First-principles data

Q: What does LDA give for the neutral Bi self-interstitial (Biᵢ) in BiSnInAu₃ [R3] (24-atom cell, from the pure elements) (remark: doubtful: it includes the strain energy of another functional's geometry)?
A: The formation energy E_f is -0.27 eV.

Q: What does HSE give for a neutral Ge antisite on the Se site (Ge_Se) (site 3 of 5) in Ge₈SSe₇ [Cm] (32-atom cell, from the pure elements) (remark: doubtful: it includes the strain energy of another functional's geometry)?
A: The formation energy E_f is 2.25 eV.

Task: estimate the GGA-PBEsol result for a neutral Mg antisite on the Ba site (Mg_Ba) in GaAgMgBa [R3m] (32-atom cell, from the pure elements).
Answer: formation energy E_f 1.26 eV

Task: estimate the GGA-PBEsol result for a neutral Si vacancy (V_Si) in Ti₄SiC₂As [P6̄m2] (32-atom cell, from the pure elements).
Answer: formation energy E_f 2.52 eV